compound  space group  functional  result
PdInSb  F-43m  r2SCAN meta-GGA  mass density 8.40 g/cm³; E_hull (compound itself excluded from the hull) 34 meV/atom; E_coh 3.42 eV atom⁻¹; density of states at the Fermi level 0.32 per eV per atom
Ca₃In₂P₄  C2/c  r2SCAN meta-GGA  mass density 3.49 g/cm³; E_hull (compound itself excluded from the hull) 45 meV/atom; E_coh 3.71 eV atom⁻¹
CaY₃CuAu₃GaSi₃  P6₃/mmc  r2SCAN meta-GGA  mass density 7.52 g/cm³; E_hull (compound itself excluded from the hull) 49 meV/atom; E_coh 4.58 eV atom⁻¹; density of states at the Fermi level 0.48 per eV per atom
ordered Sr₀.₈Ca₀.₂O  P3m1  r2SCAN meta-GGA  mass density 4.47 g/cm³; E_coh 5.26 eV atom⁻¹